W-Al compound W<sub>3</sub>Al<sub>8</sub> [No. 12], without spin polarization by r2SCAN => crystal density 7.65 g/cc, cohesive energy (E<sub>coh</sub>) 4.88 eV atom⁻¹, DOS(E<sub>F</sub>) 0.37 per eV per atom
SrAl<sub>2</sub>O<sub>4</sub> (strontium aluminum oxide) [No. 5] by r2SCAN+rVV10 => crystal density 3.58 g/cc, formation energy with respect to competing phases 15 meV/atom, cohesive energy (E<sub>coh</sub>) 6.31 eV atom⁻¹
YSc4S6 [Cmcm] by r2SCAN => crystal density 3.61 g/cc, formation energy with respect to competing phases 22 meV/atom, cohesive energy (E<sub>coh</sub>) 5.66 eV atom⁻¹, DOS(E<sub>F</sub>) 0.33 per eV per atom
AsBeGeP [No. 9] by r2SCAN => crystal density 4.19 g/cc, formation energy with respect to competing phases 3 meV/atom, cohesive energy (E<sub>coh</sub>) 3.77 eV atom⁻¹
Bi<sub>10</sub>Se<sub>3</sub> (bismuth selenide) [No. 166] by r2SCAN+D4 => crystal density 8.96 g/cc, formation energy with respect to competing phases 13 meV/atom, DOS(E<sub>F</sub>) 0.07 per eV per atom
Bi<sub>8</sub>Se<sub>7</sub> (bismuth selenide) [No. 164] by r2SCAN+rVV10 => crystal density 8.12 g/cc, formation energy with respect to competing phases 6 meV/atom, cohesive energy (E<sub>coh</sub>) 2.95 eV atom⁻¹, DOS(E<sub>F</sub>) 0.06 per eV per atom
As<sub>3</sub>O<sub>7</sub>Ru [No. 20] by r2SCAN => crystal density 5.08 g/cc, formation energy with respect to competing phases 192 meV/atom, cohesive energy (E<sub>coh</sub>) 4.21 eV atom⁻¹, DOS(E<sub>F</sub>) 0.11 per eV per atom
Li<sub>3</sub>V<sub>5</sub>O<sub>10</sub> (lithium vanadium oxide) [No. 2] by r2SCAN+U => crystal density 3.99 g/cc, formation energy with respect to competing phases 57 meV/atom
YAgTe<sub>2</sub> (yttrium silver telluride) [No. 113] by r2SCAN => crystal density 6.27 g/cc, formation energy with respect to competing phases 4 meV/atom, cohesive energy (E<sub>coh</sub>) 3.98 eV atom⁻¹ [experiment: density = 6.45 g/cm³ (tetragonal, AgGdTe2 type, X-ray)]
AlF3 [P4/nmm] by r2SCAN => crystal density 2.98 g/cc, formation energy with respect to competing phases 23 meV/atom, cohesive energy (E<sub>coh</sub>) 5.40 eV atom⁻¹ [experiment: AlF3 (R-3c): density = 3.07 g/cm³ (288 to 298 K), cohesive energy = 510 kcal/mol (298 K)]
PtAs (platinum arsenide) [No. 36], without spin polarization by r2SCAN => crystal density 12.61 g/cc, cohesive energy (E<sub>coh</sub>) 4.52 eV atom⁻¹, DOS(E<sub>F</sub>) 0.366 per eV per atom
AlB2-type B<sub>2</sub>Zr by r2SCAN => crystal density 6.07 g/cc, formation energy with respect to competing phases -279 meV/atom, cohesive energy (E<sub>coh</sub>) 7.07 eV atom⁻¹, DOS(E<sub>F</sub>) 0.09 per eV per atom [experiment: density = 6.11 g/cm³ (theoretical density), cohesive energy = 484.15 kcal/mol (derived from formation enthalpy at 298 K)]
Ba<sub>3</sub>Cu<sub>4</sub>As<sub>4</sub> (barium copper arsenide) [No. 12] by r2SCAN => crystal density 6.14 g/cc, formation energy with respect to competing phases 21 meV/atom, cohesive energy (E<sub>coh</sub>) 3.77 eV atom⁻¹, DOS(E<sub>F</sub>) 0.16 per eV per atom
CaCuFS [No. 129] by r2SCAN+rVV10 => crystal density 4.34 g/cc, formation energy with respect to competing phases -5 meV/atom, cohesive energy (E<sub>coh</sub>) 4.90 eV atom⁻¹
CdCu<sub>2</sub>Se<sub>3</sub>SiTe [No. 8] by r2SCAN+rVV10 => crystal density 5.61 g/cc, formation energy with respect to competing phases 18 meV/atom, cohesive energy (E<sub>coh</sub>) 3.51 eV atom⁻¹
MgBe2 [P6/mmm] by r2SCAN => crystal density 1.86 g/cc, formation energy with respect to competing phases 338 meV/atom, cohesive energy (E<sub>coh</sub>) 2.77 eV atom⁻¹, DOS(E<sub>F</sub>) 0.27 per eV per atom
PaVO<sub>5</sub> (protactinium vanadium oxide) [No. 15] by r2SCAN => crystal density 5.04 g/cc, formation energy with respect to competing phases -20 meV/atom, cohesive energy (E<sub>coh</sub>) 6.76 eV atom⁻¹
Sc-Ru-In compound Sc<sub>2</sub>RuIn [No. 225] by r2SCAN => crystal density 6.68 g/cc, formation energy with respect to competing phases 142 meV/atom, cohesive energy (E<sub>coh</sub>) 4.70 eV atom⁻¹, DOS(E<sub>F</sub>) 0.53 per eV per atom
KAlH<sub>2</sub> (potassium aluminum hydride) [No. 63] by r2SCAN => crystal density 1.46 g/cc, formation energy with respect to competing phases 10 meV/atom, cohesive energy (E<sub>coh</sub>) 2.53 eV atom⁻¹
B2 RhZn by r2SCAN => crystal density 10.50 g/cc, formation energy with respect to competing phases -40 meV/atom, cohesive energy (E<sub>coh</sub>) 3.89 eV atom⁻¹, DOS(E<sub>F</sub>) 0.47 per eV per atom
Nb<sub>5</sub>Se<sub>2</sub> (niobium selenide) [No. 139] by vdW-DF3-opt2 => crystal density 7.91 g/cc, formation energy with respect to competing phases 17 meV/atom, DOS(E<sub>F</sub>) 0.78 per eV per atom
spinel ZnIn2O4 [Fd-3m] by r2SCAN => crystal density 6.71 g/cc, formation energy with respect to competing phases 33 meV/atom, cohesive energy (E<sub>coh</sub>) 4.28 eV atom⁻¹
Sb<sub>16</sub>Te<sub>3</sub> [No. 166] by r2SCAN+rVV10 => crystal density 6.55 g/cc, formation energy with respect to competing phases 2 meV/atom, cohesive energy (E<sub>coh</sub>) 2.78 eV atom⁻¹, DOS(E<sub>F</sub>) 0.05 per eV per atom
ScZrN<sub>2</sub> (scandium zirconium nitride) [No. 166] by r2SCAN => crystal density 5.82 g/cc, formation energy with respect to competing phases 11 meV/atom, cohesive energy (E<sub>coh</sub>) 6.92 eV atom⁻¹, DOS(E<sub>F</sub>) 0.24 per eV per atom
Sc-Pd-Al compound ScPd<sub>4</sub>Al<sub>3</sub> [No. 166] by r2SCAN => crystal density 7.59 g/cc, formation energy with respect to competing phases 29 meV/atom, cohesive energy (E<sub>coh</sub>) 4.82 eV atom⁻¹, DOS(E<sub>F</sub>) 0.39 per eV per atom
Cu3Mo2O9 [Pnma] by r2SCAN+U => crystal density 4.50 g/cc, formation energy with respect to competing phases 9 meV/atom
Cu3AsTe4 [I-42m] by r2SCAN => crystal density 6.08 g/cc, formation energy with respect to competing phases 7 meV/atom, cohesive energy (E<sub>coh</sub>) 3.02 eV atom⁻¹, DOS(E<sub>F</sub>) 0.29 per eV per atom
CsO<sub>6</sub>TeV [No. 74] by r2SCAN => crystal density 5.36 g/cc, formation energy with respect to competing phases 33 meV/atom, cohesive energy (E<sub>coh</sub>) 4.60 eV atom⁻¹
Y2MoO6 [P2/c] by r2SCAN => crystal density 5.51 g/cc, formation energy with respect to competing phases 10 meV/atom, cohesive energy (E<sub>coh</sub>) 6.63 eV atom⁻¹
Ta<sub>3</sub>C (tantalum carbide) [No. 166] by r2SCAN => crystal density 15.30 g/cc, formation energy with respect to competing phases 98 meV/atom, cohesive energy (E<sub>coh</sub>) 8.30 eV atom⁻¹, DOS(E<sub>F</sub>) 0.44 per eV per atom
BC<sub>2</sub>V<sub>4</sub> [No. 63] by r2SCAN => crystal density 5.76 g/cc, formation energy with respect to competing phases 52 meV/atom, cohesive energy (E<sub>coh</sub>) 6.38 eV atom⁻¹, DOS(E<sub>F</sub>) 0.45 per eV per atom
HgTl5Te2 [I4/mcm] by r2SCAN => crystal density 9.38 g/cc, formation energy with respect to competing phases 40 meV/atom, cohesive energy (E<sub>coh</sub>) 2.17 eV atom⁻¹, DOS(E<sub>F</sub>) 0.47 per eV per atom